Computed values

r2SCAN-D4/SMD//B3LYP-D4 predicts that aqueous-phase hydrolytic cleavage of the Ge–F bond of Ge(OH)3-F with H3O⁺ as the acid (extra explicit waters: 3, etchant: 1 M, mechanism: associative) (remark: this method missed its lab check; the change with temperature is unreliable; probably too high, as the hydronium must stay beside the bond) has a per-bond log10 TST rate (rate in s⁻¹) for 1 M etchant at T = 80 °C of 2.8 and a per-bond log10 TST rate (rate in s⁻¹) for 1 M etchant at T = 160 °C of 2.6.
r2SCAN-D4/SMD//B3LYP-D4 gives the aqueous cleavage of the Hf-O bond of Hf(OH)3-OSi(OH)3 (a cluster model of a silicate of Hf) by acid hydrolysis with H3O⁺ (hydrolysis in 1 M etchant with 3 extra explicit solvent waters) (remark: this method missed its lab check; the change with temperature is unreliable; the metal has fewer neighbors than in many solids, so may react far more easily than its film; the metal may hold too few waters; ωB97M-V's barriers on metals are below measured ones; forms with a further bridge, which can be much lower, were left out) a per-bond log10 TST rate (rate in s⁻¹) for 1 M etchant at T = 80 °C of 3.9 and a per-bond log10 TST rate (rate in s⁻¹) for 1 M etchant at T = 160 °C of 5.3.
LC-ωPBE-D3(BJ)/SMD//B3LYP-D4 gives the aqueous cleavage of the Si-Si bond of Si(OSiH3)2(SiH3)-SiH3 (a cluster model of silicon under its native oxide) by HF (extra explicit waters: 3, etchant: 1 M, mechanism: associative) (remark: this method missed its lab check; the change with temperature is unreliable) a per-bond log10 TST rate (rate in s⁻¹) for 1 M etchant at T = 80 °C of -2.2.
r2SCAN-D4/SMD//B3LYP-D4 gives the aqueous cleavage of the Si-O bond of Si(OH)2(O⁻)-OSiH3 (a cluster model of SiO2 in an alkali) by water (associative pathway in pure water, 3 extra explicit H2O) (remark: this method missed its lab check; the change with temperature is unreliable) a log₁₀(k_TST/s⁻¹) per bond (pure H₂O, 80 °C) of 4.9 and a log₁₀(k_TST/s⁻¹) per bond (pure H₂O, 160 °C) of 6.2.
r2SCAN-D4/SMD//B3LYP-D4 predicts that the aqueous cleavage of the Si-O bond of Si(OH)2(O⁻)-OSiH3 (a cluster model of SiO2 in an alkali) by H3PO4 (extra explicit waters: 3, etchant: 1 M, mechanism: associative) (remark: this method missed its lab check; the change with temperature is unreliable) has a per-bond log10 TST rate (rate in s⁻¹) for 1 M etchant at T = 80 °C of 3.2 and a per-bond log10 TST rate (rate in s⁻¹) for 1 M etchant at T = 160 °C of 4.7.
ωB97M-V/C-PCM//B3LYP-D4 predicts that acid hydrolysis of the Ga–P bond in the GaP cluster model Ga(OH)2(H2O)-PH2 by aqueous H3O⁺ (hydrolysis in 1 M etchant with 3 extra explicit solvent waters) (remark: this method missed its lab check; the change with temperature is unreliable; the metal has fewer neighbors than in many solids, so may react far more easily than its film; the metal may hold too few waters; ωB97M-V's barriers on metals are below measured ones) has a per-bond log10 TST rate (rate in s⁻¹) for 1 M etchant at T = 80 °C of 3.1 and a per-bond log10 TST rate (rate in s⁻¹) for 1 M etchant at T = 160 °C of 4.1.
LC-ωPBE-D3(BJ)/SMD//B3LYP-D4 gives the aqueous cleavage of the Si-O bond of SiF2-O in the ring SiF2O(SiH2O)3 (a cluster model of SiO2) by HF (extra explicit waters: 3, etchant: 1 M, mechanism: associative) (remark: this method missed its lab check; the change with temperature is unreliable) a per-bond log10 TST rate (rate in s⁻¹) for 1 M etchant at T = 80 °C of 4.3.
r2SCAN-D4/SMD//B3LYP-D4 gives OH⁻ attack on cluster-modeled low-k organosilicate (Si(OSiH3)2(CH3)-OSiH3) in water with Si-O bond rupture (extra explicit waters: 3, etchant: 1 M, mechanism: associative) (remark: this method missed its lab check; the change with temperature is unreliable) a per-bond log10 TST rate (rate in s⁻¹) for 1 M etchant at T = 80 °C of 3.0.
DLPNO-CCSD(T)/CBS//B3LYP-D4 plus ωB97M-V/SMD solvation gives aqueous-phase Si–N bond breaking by HCl in silicon nitride modeled by the Si(NH2)2F-NHSiH3 cluster (explicit solvation by 3 extra waters, 1 molar etchant in preassociated form, associative channel) (remark: this method missed its lab check; the change with temperature is unreliable; probably overstates the barrier, as another protonated group would leave first; ωB97M-V's Si-N barriers are far below those from measured etch rates) a log10 of the per-bond transition state theory rate in s⁻¹ at 80 °C with 1 M preformed etchant complex of -4.6.
DLPNO-CCSD(T)/CBS//B3LYP-D4 plus ωB97M-V/SMD solvation predicts that the aqueous cleavage of the Si-N bond of Si(OH)3-NHSiH3 (a cluster model of silicon nitride) by HO2⁻ (keeping its O-O bond) (3 further explicit waters, etchant at 1 mol/L, associative path) (remark: this method missed its lab check; the change with temperature is unreliable; ωB97M-V's Si-N barriers are far below those from measured etch rates) has a per-bond log10 TST rate (rate in s⁻¹) for 1 M etchant at T = 80 °C of 4.8.
r2SCAN-D4/SMD//B3LYP-D4 gives the aqueous cleavage of the Si-Si bond of Si(OSiH3)(SiH3)(OH)-SiH3 (a cluster model of silicon with oxygen) by water (associative pathway in pure water, 3 extra explicit H2O) (remark: this method missed its lab check; the change with temperature is unreliable) a log₁₀(k_TST/s⁻¹) per bond (pure H₂O, 80 °C) of 0.0 and a log₁₀(k_TST/s⁻¹) per bond (pure H₂O, 160 °C) of 0.7.
LC-ωPBE-D3(BJ)/SMD//B3LYP-D4 gives HF2⁻-mediated Si–N bond breaking in the Si(OH)3-NHSiH3 cluster model of silicon nitride in water (extra explicit waters: 3, etchant: 1 M, mechanism: associative) (remark: this method missed its lab check; the change with temperature is unreliable; ωB97M-V's Si-N barriers are far below those from measured etch rates) a per-bond log10 TST rate (rate in s⁻¹) for 1 M etchant at T = 80 °C of 2.3.
PBE0-D3(BJ)/SMD//B3LYP-D4 predicts that the aqueous oxidation of the Si-Si bond of SiF-Si across the dimer of a nine-atom cage cut from Si(100) and capped with H (a cluster model of silicon) by HO2⁻ (explicit solvation by 3 extra waters, 1 molar etchant, oxidation in more than one elementary step) (remark: this method missed its lab check; the change with temperature is unreliable) has a per-bond log10 TST rate (rate in s⁻¹) for 1 M etchant at T = 80 °C of 5.3.
LC-ωPBE-D3(BJ)/SMD//B3LYP-D4 predicts that HF2⁻-mediated Si–O bond scission in aqueous SiF3-OSi(CH3)3 (a molecular model of a silylated oxide or low-dielectric-constant film) (extra explicit waters: 3, etchant: 1 M, mechanism: associative) (remark: this method missed its lab check; the change with temperature is unreliable; rough, as its top isn't a saddle) has a per-bond log10 TST rate (rate in s⁻¹) for 1 M etchant at T = 80 °C of 6.2.
PBE0-D3(BJ)/SMD//B3LYP-D4 gives the Sn(OH)3-NHSn(OH)3 + HF reaction in water (Sn–N cleavage, cluster model of an oxidized Sn nitride surface) (explicit solvation by 3 further H2O, 1 mol dm⁻³ etchant, mechanism in which the metal first coordinates the new ligand) (remark: this method missed its lab check; the change with temperature is unreliable; the metal has fewer neighbors than in many solids, so may react far more easily than its film; the metal may hold too few waters; ωB97M-V's barriers on metals are below measured ones; forms with a further bridge, which can be much lower, were left out) a per-bond log10 TST rate (rate in s⁻¹) for 1 M etchant at T = 80 °C of 4.9.
DLPNO-CCSD(T)/CBS//B3LYP-D4 plus ωB97M-V/SMD solvation predicts that the oxidation of the Ge–H bond in the Ge cluster model GeH(GeH3)2-H by H2O2 in aqueous solution (extra explicit H2O: 3, etchant: 1 mol/L, mechanism: one-step oxidation) (remark: this method missed its lab check; the change with temperature is unreliable; B3LYP-D4 and ωB97M-V disagree, so the saddle may be misplaced; ωB97M-V's barriers for Ge and SiGe are far above those from measured etch rates) has a per-bond log10 TST rate (rate in s⁻¹) for 1 M etchant at T = 80 °C of -8.1.
LC-ωPBE-D3(BJ)/SMD//B3LYP-D4 gives the aqueous cleavage of the Si-O bond of SiF3-OSi(NH2)3 (a cluster model of silicon oxynitride) by HF2⁻ (3 further explicit waters, etchant at 1 mol/L, associative path) (remark: this method missed its lab check; the change with temperature is unreliable) a per-bond log10 TST rate (rate in s⁻¹) for 1 M etchant at T = 80 °C of 3.5.
r2SCAN-D4/SMD//B3LYP-D4 gives the aqueous cleavage of the Si-O bond of SiH2(SiH3)-OH (a cluster model of silicon) by HF2⁻ (extra explicit waters: 3, etchant: 1 M, mechanism: associative) (remark: this method missed its lab check; the change with temperature is unreliable) a per-bond log10 TST rate (rate in s⁻¹) for 1 M etchant at T = 80 °C of 4.3.
ωB97M-V/C-PCM//B3LYP-D4 predicts that InCl2(H2O)–SbH2 + H2O (aqueous In–Sb cleavage, InSb cluster model) (neat H₂O, hydrolytic route, 3 added explicit H₂O) (remark: this method missed its lab check; the change with temperature is unreliable; the metal has fewer neighbors than in many solids, so may react far more easily than its film; the metal may hold too few waters; ωB97M-V's barriers on metals are below measured ones) has a log₁₀(k_TST/s⁻¹) per bond (pure H₂O, 80 °C) of -8.5 and a log₁₀(k_TST/s⁻¹) per bond (pure H₂O, 160 °C) of -6.1.
DLPNO-CCSD(T)/CBS//B3LYP-D4 plus ωB97M-V/SMD solvation gives the reaction of the OH⁻ anion with GeH(SiH3)(OH)–SiH3 (model compound for SiGe) that cleaves the Ge–Si linkage in water (extra explicit waters: 3, etchant: 1 M, mechanism: associative) (remark: this method missed its lab check; the change with temperature is unreliable; ωB97M-V's barriers for Ge and SiGe are far above those from measured etch rates) a per-bond log10 TST rate (rate in s⁻¹) for 1 M etchant at T = 80 °C of -1.9.
r2SCAN-D4/SMD//B3LYP-D4 gives the bond-breaking attack of water aided by F⁻ on the Si–Si bond of the Si model cluster SiH(SiH3)2-SiH3 in aqueous solution (extra explicit waters: 3, etchant: 1 M, mechanism: associative) (remark: this method missed its lab check; the change with temperature is unreliable) a per-bond log10 TST rate (rate in s⁻¹) for 1 M etchant at T = 80 °C of -6.7.
LC-ωPBE-D3(BJ)/SMD//B3LYP-D4 predicts that aqueous Si-N bond scission in Si(NH2)2(OH)-N(SiH3)2 (a cluster representing silicon nitride) by HF in the presence of H3O⁺ (explicit solvation by 3 extra waters, 1 molar etchant in preassociated form, associative channel) (remark: this method missed its lab check; the change with temperature is unreliable; probably overstates the barrier, as another protonated group would leave first; ωB97M-V's Si-N barriers are far below those from measured etch rates) has a log10 of the per-bond transition state theory rate in s⁻¹ at 80 °C with 1 M preformed etchant complex of 6.7.
DLPNO-CCSD(T)/CBS//B3LYP-D4 plus ωB97M-V/SMD solvation gives Ge–Si bond oxidation in GeH3-SiH3 (SiGe cluster model) by aqueous H2O2 (explicit solvation by 3 extra waters, 1 molar etchant, oxidation in more than one elementary step) (remark: this method missed its lab check; the change with temperature is unreliable; ωB97M-V's barriers for Ge and SiGe are far above those from measured etch rates) a per-bond log10 TST rate (rate in s⁻¹) for 1 M etchant at T = 80 °C of -9.7.
r2SCAN-D4/SMD//B3LYP-D4 predicts that the aqueous cleavage of the Sn-O bond of Sn(OH)3-OZn(OH)(H2O)2 (a cluster model of an oxide of In, Ga, Zn or Sn, such as IGZO or ITO) by HF (explicit solvation by 3 further H2O, 1 mol dm⁻³ etchant, mechanism in which the metal first coordinates the new ligand) (remark: this method missed its lab check; the change with temperature is unreliable; the metal has fewer neighbors than in many solids, so may react far more easily than its film; the metal may hold too few waters; ωB97M-V's barriers on metals are below measured ones; forms with a further bridge, which can be much lower, were left out) has a per-bond log10 TST rate (rate in s⁻¹) for 1 M etchant at T = 80 °C of 3.6.